Simulation summary

r2SCAN predicts that the (110) surface of Ag3CuAl2 [P4mm] (10.7 Å film) has a density of states within about 0.2 eV of the Fermi energy of 0.304 states/eV per atom.
HSE06 predicts that an I(Te) center in tetragonal MgPd5Te (magnesium palladium telluride) [P4/mmm, #123] (1 out of 4) has a density of states within about 0.4 eV of the Fermi energy of 0.223 states/eV per atom.
PBEsol predicts that tetragonal Y4NbN5 (yttrium niobium nitride) [I4, #79] (remark: without LO-TO splitting) has a maximum zone-center phonon frequency (no LO-TO splitting) of 511 cm-1.
GAM predicts that monoclinic Au-Cu-Ag-In compound AuCu4Ag2In2 [C2/m, #12] has an average volume per atom of 17.0 Å3/atom.